Computed values

We ran HSE06 on a C substitutional on O (CO) in tetragonal rutile SnO2 (remark: C_O(+6) may not be converged; the host may rearrange around C_O(+6); shallow levels aren't counted) and found that its highest stable charge is 6 e.

When the Ge-N pair (GeLa–NO) in hexagonal La2O3 in P-3m1, no. 164 is calculated with HSE06 (remark: some electrons of Ge_La–N_O(-4) may be the host's own), the binding energy (positive if they attract) (Fermi level at the conduction band's bottom) is 0.34 eV.